Computed values

β-Si₃N₄, platinum interstitial, neutral, 1e20 defects/cm³, averaged over directions by r²SCAN + T-matrix and Boltzmann transport (remark: this method missed its lab check; may not be converged in the phonon mesh; the change in the bonds probably reaches beyond the atoms calculated; this method makes the pure crystal's conductivity far too high) => 300 K thermal resistivity rise due to defects 4.8 m K/kW